DFT results

## cerium palladium germanide (CePd₂Ge) in No. 62
r2SCAN meta-GGA results
nearest-neighbour bond length d(Pd–Ge): 2.55 Å
nearest-neighbour bond length d(Ce–Pd): 3.05 Å

## hafnium zirconium tin antimonide (HfZr₂Sn₄Sb₂) in No. 5
r2SCAN meta-GGA results
shortest Sn–Sn bond length: 2.97 Å
nearest-neighbour bond length d(Hf–Sb): 2.98 Å
nearest-neighbour bond length d(Zr–Sb): 2.99 Å
nearest-neighbour bond length d(Zr–Sn): 3.00 Å